Computed values

crystal, space group, case, functional, remark, result, expt.
TaWMo2S8, "Pmm2, orthorhombic", "neutral molybdenum-site vacancy (site 2 of 2), 24-site supercell, all Δμ = 0 relative to the elemental phases", PBE+D3(BJ), -, defect formation enthalpy ΔHf 6.94 eV, -
CoNiSi2, "Pmn21, orthorhombic", "neutral silicon-on-cobalt antisite defect, biaxial ε∥ = -1.5%, (100) plane in the ordered lattice's basis, cell size 32 atoms, μi at pure-element values", MACE-MPA-0 (machine-learned potential), -, defect formation enthalpy ΔHf 1.92 eV, -
NiCu2Al3, "P2/m, monoclinic", "neutral aluminum-site vacancy (site 4 of 4), 24-site supercell, all Δμ = 0 relative to the elemental phases", r²SCAN, doubtful: it includes the strain energy of another functional's geometry, defect formation enthalpy ΔHf 1.62 eV, -
rh-indium(III) oxide, -, -, WC, -, calculated minimum direct energy gap 1.139 eV, "In2O3 (bixbyite, Ia-3): optical gap 3.71 eV"